Calculated properties

1. VZn3 [Pm-3m], (111) surface, 4.3 Å film: LDA (VWN) (remark: doubtful: it includes the strain energy of another functional's geometry) surface formation energy 1.83 J/m^2
2. calcite-type gallium borate, germanium-for-boron substitution, 1 of 8 replaced: r2SCAN substitution energy 5.72 eV
3. TiMoN2 [P-6m2], oxygen-for-nitrogen substitution, 1 of 18 replaced: PBEsol density of states N(E) averaged over approximately EF ± 0.4 eV 0.527 states/eV per atom
4. Cu3Al2, film with its surfaces parallel to the (001) planes, ~10 Å thick ({103} of the parent tetragonal lattice), outermost Al replaced by In: PBE (remark: doubtful) density of states N(E) averaged over approximately EF ± 0.2 eV 0.322 states/eV per atom